r²SCAN ΔSCF run on amorphous InGaZnO4 (cooled at 270 K/ps), Ga atom (neighbours O at 1.86, 1.90, 1.95 and 1.99 Å; H at 1.72 Å; nearest metal Ga at 3.00 Å; 1.72 Å from the defect) at an O vacancy holding two H (charge +2; as one H on metal and a hydroxyl; the missing O was bonded to 2 In and 2 Ga; nearest metals Ga at 1.8 Å, In at 2.0 Å, Ga at 2.4 Å, In at 2.6 Å and In at 3.7 Å) (remark: not checked against measurements; a learned potential made the glass; without the cell's charged background, about 0.2 eV higher per unit of positive charge) finished: gallium 2p core-level binding energy minus its mean value in the film without defects = 0.38 eV